First-principles data

r²SCAN run on Ca3Rh2Ge7 [Cmmm, orthorhombic] finished: n(Rh 4d) per atom summed over filled states = 8.5, normalized first moment of the occupied Rh 4d projected density of states about E_F = -3.08 eV, n(Ge 4s) per atom summed over filled states = 1.6, normalized first moment of the occupied Ge 4s projected density of states about E_F = -8.50 eV, n(Ge 4p) per atom summed over filled states = 2.9, normalized first moment of the occupied Ge 4p projected density of states about E_F = -3.07 eV
r²SCAN run on RuCuAl2 [P4/mmm, tetragonal] finished: n(Ru 4d) per atom summed over filled states = 7.7, normalized first moment of the occupied Ru 4d projected density of states about E_F = -2.66 eV, n(Cu 3d) per atom summed over filled states = 9.7, normalized first moment of the occupied Cu 3d projected density of states about E_F = -3.95 eV, n(Al 3p) per atom summed over filled states = 2.2, normalized first moment of the occupied Al 3p projected density of states about E_F = -4.28 eV
r²SCAN run on CaAu2Ga2 [I4/mmm] finished: n(Au 5d) per atom summed over filled states = 9.6, normalized first moment of the occupied Au 5d projected density of states about E_F = -5.04 eV, n(Ga 4s) per atom summed over filled states = 1.3, normalized first moment of the occupied Ga 4s projected density of states about E_F = -6.73 eV, n(Ga 4p) per atom summed over filled states = 2.7, normalized first moment of the occupied Ga 4p projected density of states about E_F = -3.19 eV
r2SCAN+rVV10 run on BaLa2MnSe5 [I4/mcm] finished: n(Ba 5p) per atom summed over filled states = 6.0, normalized first moment of the occupied Ba 5p projected density of states about the VBM = -12.98 eV, n(La 5d) per atom summed over filled states = 1.8, n(La 4f) per atom summed over filled states = 0.2, normalized first moment of the occupied La 4f projected density of states about the VBM = -1.51 eV, n(Mn 3d) per atom summed over filled states = 5.4